Computed values

## bixbyite In2O3 in Ia-3, #206, nickel-on-indium substitution (Ni_In), S6-symmetric In site, charge -1, 2 unpaired electrons
r²SCAN results
on-site force constant of Ni (softest direction): 7.6 eV/Å²
on-site force constant of Ni (intermediate direction): 10.3 eV/Å²
on-site force constant of Ni (stiffest direction): 10.3 eV/Å²